Calculated properties

DFT-PBEsol predicts that wurtzite AlN containing 16.7 at.% boron relative to total cations ((0001) film, +2% biaxial strain, Al₄₀B₈N₄₈ SQS cell, homogeneous polarization switching via the h-BN-like structure) (remark: the same calculation in r2SCAN+rVV10 missed its lab check; real films switch at far lower fields) has an intrinsic coercive field from the path's steepest slope (forward) of 30.0 MV/cm and an intrinsic coercive field from the path's steepest slope (backward) of 30.1 MV/cm.
optB86b-vdW predicts that an untwisted (0°) bilayer of SnS₂ atop GaSe with the bottom-to-top stacking sequence AbbA CaB (atomic planes listed from the bottom, A/B/C for anions, layers strained to share one in-plane unit cell) (remark: not checked against measurements) has a valence band maximum relative to the vacuum above of -6.015 eV and a conduction band minimum relative to the vacuum above of -5.501 eV.
PBEsol ΔSCF on r2SCAN+rVV10 geometries gives a C atom (bonded to 2 H and 2 C; one of 2 alike) of intact adsorbed (benzene)(1,3-cyclohexadiene)ruthenium on clean (110) surface of RuAl (surface coverage 1.00 nm⁻²) (remark: not checked against measurements; partly dissociated, with a bond stretched by over 18%; at best metastable, as a reacted form is lower; the hole is probably overscreened in this small cell; a charge-transfer final state, so the main line may lie higher) a core-level C 1s binding-energy shift (relative to C bonded to 2 H and 2 C in gaseous Ru(C6H6)(chd), after adding the adsorbate-free surface's work function) of 0.46 eV.
ωB97M-V//r2SCAN+rVV10 predicts that the reaction Ru(tmm)(CO)3 → Ru(tmm)(CO)2* + CO (Ru(tmm)(CO)3 = tricarbonyl(trimethylenemethane)ruthenium) at a full inhibitor layer of aniline (bound by aniline → C6H6N* + H*; 1.4 per nm²), less one molecule per cell, on dehydrated amorphous SiO₂ with 1.4 free OH groups per nm² and strained, exposed Si atoms (1.45 nm² periodic slab model) (remark: not checked against measurements; one patch of a glass that a learned potential made; the slab has a lower form) has a reaction energy (from the separated reactants to the adsorbed products) of 0.20 eV and a reaction energy (from the separated reactants to the separated products) of 0.38 eV.
DFT-r2SCAN gives an O atom (bonded to 3 In at 2.08 to 2.12 Å) in amorphous InGaZnO4 of low density (4.75 g/cm³) (defect-free, quenched sample 6) (remark: such values missed their lab check; a learned potential made the glass) a quadrupole coupling C_Q of ¹⁷O of 3.43 MHz and a field-gradient asymmetry η of 0.74.
PBEsol on rescaled r2SCAN geometries gives a freestanding 2.33-nm-thick (110)-oriented thin film of IrAl (No. 221) (11 monolayers) (remark: not checked against measurements) an excess energy over the bulk crystal (0 K) of 0.145 eV/atom and an excess energy per nominal surface area (0 K) of 2.02 J/m².
ωB97M-V with measured sublimation enthalpies gives the reaction 3 MoO2I2(g) + SiH(CH3)3(g) → Mo(s) + 2 MoOI3(g) + SiO(g) + 3 CO(g) + 5 H2(g) (remark: this method missed its lab check) a reaction enthalpy at 298 K of 5.30 eV.
RPBE//r2SCAN+rVV10 predicts that 1-hexene adsorbed on pristine Ru(0001) (1.01 nm² periodic slab model) (remark: not checked against measurements) has a molecular adsorption energy (negative if bound) of -0.04 eV.